Computed values

## α-cristobalite SiO2(101) with 4.9 single silanols per nm², band of the C-H stretch of CH3 bonded to N (2 modes per cell) at the reacting site after the step O-HfCl3* + Me2NNH2 → O-HfCl2(NHNMe2)* + HCl (earlier: HfCl4 binds at O-H and loses Cl as HCl), 1.6 nm² cell
r2SCAN+rVV10 results
remark: such values missed their lab check in r2SCAN+rVV10; the product may have lower forms
harmonic wavenumber (intensity-weighted mean): 3097 cm-1
anharmonic wavenumber (Morse estimate): 2972 cm-1
harmonic wavenumber with D in place of H: 2288 cm-1

## the gas-phase abstraction Rh(C2H4)2(acac) + O → Rh(CH3C(O)CHC(CH2)O)(C2H4)2 + OH, acac: acetylacetonate
ωB97M-V//ωB97X-D3(BJ) results
Eckart tunneling factor at the highest transition state (100 °C): 4.5
Eckart tunneling factor at the highest transition state (200 °C): 2.6
Eckart tunneling factor at the highest transition state (300 °C): 1.9
Eckart tunneling factor at the highest transition state (400 °C): 1.6

## cyclo[CCCCHCH] on O-covered Ru(10-15), θ(O) = 8.9 nm⁻², 1.35 nm² surface supercell
r2SCAN+rVV10//rev-vdW-DF2 results
remark: the same calculation in rev-vdW-DF2 missed its lab check on clean surfaces; the layer rearranges into a higher form than its reference, and a lower one may exist; the search may have missed a lower arrangement of the layer
formation energy (against CH4(g) and H2(g)): 7.63 eV
change in adsorption energy from the clean surface (positive if weaker): 1.60 eV

## bare Co(0001), C atom (bonded to 3 H and Al) of intact adsorbed AlMe2Cl, coverage 1.19 per nm²
RPBE ΔSCF on r2SCAN+rVV10 geometries results
remark: not checked against measurements; partly dissociated, with a bond stretched by over 18%; at best metastable, as a reacted form is lower; the hole is probably overscreened in this small cell
core-level C 1s binding-energy shift (relative to C bonded to 3 H and Al in gaseous AlMe2Cl, after adding the adsorbate-free surface's work function): -1.49 eV

## H2 adsorbed on silicon-terminated NiSi2(111) after deposition of 13.0 at./nm² of silicon, 1.15 nm² surface supercell
rev-vdW-DF2 results
remark: this method missed its lab check on clean surfaces
adsorption energy (negative if bound): -0.08 eV
change in adsorption energy from the clean surface (positive if weaker): -0.03 eV

## amorphous Ga2O3, O atom (bonded to 3 Ga; 2.59 Å from the defect) at an O vacancy holding two H (charge +2; as one H on metal and a hydroxyl; the missing O was bonded to 3 Ga; nearest metals Ga at 1.9 Å, Ga at 2.3 Å, Ga at 2.5 Å, Ga at 2.7 Å and Ga at 2.9 Å)
r²SCAN results
remark: such values missed their lab check; a learned potential made the glass
quadrupole coupling C_Q of ¹⁷O: 4.84 MHz
field-gradient asymmetry η: 0.14

## wurtzite AlN (P63mc), Pt on Al's site, charge 0, spin 3/2, about C3v symmetry, nucleus: N with 4 Al at 1.88 to 1.90 Å, 4.8 Å from the atom with the most spin, mean of 9 alike
HSE06 results
isotropic ¹⁴N hyperfine coupling a: 0.74 MHz
axial ¹⁴N hyperfine coupling b (A∥ = a + 2b): 0.25 MHz
quadrupole coupling eQVzz/h of ¹⁴N: -0.16 MHz
field-gradient asymmetry η: 0.33
net spin on the atom (in its Voronoi cell): 0.012 electrons
net s spin on the atom (in its PAW sphere): 0.001 electrons

## diamond-cubic germanium, Cd_Ge, energetically preferred configuration in each charge state
r²SCAN results
lowest principal value of the elastic dipole (positive if it expands the crystal) (charge 0): 2.4 eV
middle principal value of the elastic dipole (positive if it expands the crystal) (charge 0): 2.4 eV
highest principal value of the elastic dipole (positive if it expands the crystal) (charge 0): 9.9 eV

## gaseous La(OEt)3, name: triethoxolanthanum
binary-encounter-Bethe (BEB) theory on G0W0 levels//ωB97X-D3(BJ) results
remark: not checked against measurements
total electron-impact ionization cross section at 70 eV: 30.2 Å²
total electron-impact ionization cross section at 100 eV: 29.6 Å²
total electron-impact ionization cross section at 200 eV: 23.7 Å²
total electron-impact ionization cross section at 500 eV: 14.0 Å²
total electron-impact ionization cross section at 1000 eV: 8.52 Å²

## clean Cu(100), surface Cu atom (bonded to 8 Cu, and to 2 O of the adsorbate; level with the adsorbate-free surface's top heavy atom) beside reacted H2O2 (split into 2 × OH (on Cu)), coverage = 0.99/nm2
RPBE ΔSCF on r2SCAN+rVV10 geometries results
remark: other products may be lower
core-level Cu 2p3/2 binding energy (from the Fermi level, calibrated to one measured line): 932.29 eV
core-level Cu 2p3/2 binding-energy shift (relative to the substrate's own line): -0.52 eV

## unpassivated GaN(10-10) surface, reaction NH3 → NH2* + H* (dissociative adsorption), surface cell area 0.99 nm²
rev-vdW-DF2//r2SCAN+rVV10 results
remark: r2SCAN+rVV10 missed its lab check on barriers
activation barrier (from the adsorbed state): 0.18 eV
transition-state energy (relative to the separated reactants): -1.30 eV
reverse barrier: 0.20 eV

## the reaction SiH4* → SiH3* + H* on Si-terminated tetragonal MoSi2(112) precovered with 4.8 Cl per nm², 1.24 nm² cell
optB88-vdW//rev-vdW-DF2 results
remark: the same calculation in rev-vdW-DF2 missed its lab check on clean surfaces' barriers; the surface itself rearranges; the layer rearranges into a higher form than its reference, and a lower one may exist; the saddle has no imaginary mode on a rigid slab
reverse activation barrier from the separately adsorbed products: 0.67 eV

## amorphous indium gallium zinc oxide with an atomic ratio of In:Ga:Zn = 1:4:1, O atom (bonded to 2 Ga and 1 Zn; 2.66 Å from the defect) at interstitial H (charge -1; as H on metal; nearest metals Ga at 1.7 Å, Zn at 1.9 Å, Ga at 2.5 Å, Ga at 2.6 Å and Ga at 3.2 Å)
HSE06 on r2SCAN geometries results
remark: such values missed their lab check; a learned potential made the glass; usually not the lowest form at this charge
quadrupole coupling C_Q of ¹⁷O: 5.14 MHz

## α-aluminium oxide (R-3c), nearest-neighbor Zn_Al–H_i pair, energetically preferred configuration in each charge state
DD-r2SCAN results
remark: not checked against measurements
transition level above valence band (+2/+1): 1.43 eV
pressure coefficient of the transition level's height above the valence band (+2/+1): -14 meV/GPa
pressure coefficient of the transition level's depth below the conduction band (+2/+1): 64 meV/GPa

## gaseous Cu(nacnac)(SMe2), name: (dimethyl sulfide)(N,N'-dimethyl-2,4-pentanediiminato)copper
B2GP-PLYP-D3(BJ)//ωB97X-D3(BJ) results
remark: not checked against measurements; the ion is at best metastable
anion vertical detachment energy (the anion is in loosely held pieces): 0.25 eV

## second transition state for cleavage of the Si-N bond in the silicon nitride cluster model Si(NH2)3-NH2 by aqueous HF2⁻, 2 further explicit waters, etchant at 1 mol/L, associative path; at this point: Si-N breaks
B3LYP-D4/C-PCM results
Si-N distance (bond to the leaving group): 2.665 Å
magnitude of the imaginary frequency: 68 cm-1